DFT results

compound & system & functional & remark & result \\
\hline
amorphous SiOCN containing 11 atomic percent hydrogen (modeled as Si40O40N18C10H14) & reaction Si-C + NH3 → Si-NH2 + H-C of one molecule with one Si-C bond, at one 1.89 Å bond picked for a low transition state, with the attacked Si bonded to 2 O, 1 N and 1 C, and the leaving C to 2 H and 2 Si at angles of 101°, 111° and 118° to the bond & PBE0-D3(BJ) on r2SCAN+rVV10 geometries & not checked against measurements; the glass is a bond-switching model & energy of the unreacted molecule adjacent to the bond vs. the isolated molecule and guest-free glass -0.19 eV \\
amorphous 1:3:6 indium-gallium-zinc oxide & O atom (bonded to 1 In and 3 Zn at 1.93 to 2.12 Å), undefected host, quenched structure no. 3 & LAK on r2SCAN geometries & such values missed their lab check; a learned potential made the glass & ¹⁷O quadrupolar coupling constant C_Q 1.68 MHz \\
amorphous 3:1:1 indium-gallium-zinc oxide & In atom (bonded to 5 O at 2.09 to 2.28 Å), undefected host, quenched structure no. 3 & LAK on r2SCAN geometries & such values missed their lab check, which had only other elements; a learned potential made the glass & ¹¹⁵In NMR quadrupolar coupling parameter C_Q -138 MHz \\
gas-phase reaction SnMeCl3 → SnMeCl2 + Cl & - & a collision-limit estimate on PBE0-D3(BJ) & not checked against measurements & log10 of an upper bound on the high-pressure rate constant in s⁻¹ at 200 °C -22.7; log10 of an upper bound on the high-pressure rate constant in s⁻¹ at 300 °C -15.7; log10 of an upper bound on the high-pressure rate constant in s⁻¹ at 400 °C -10.7 \\